Computed values

compound; symmetry; case; method; VBM depth below vacuum [eV]
CdHgSeTe; #156; (11-20) surface, film thickness 6.7 Å; GGA-PBE; 5.43
GaTeCl; Pnnm; sheet, 2 layers; PBE+D3; 6.55
B1 ScN; -; (001) surface, film thickness 6.7 Å; r²SCAN; 3.63
ordered AlP0.4As0.6; #160; (11-20) surface, film thickness 8.0 Å; GGA-PBE; 5.50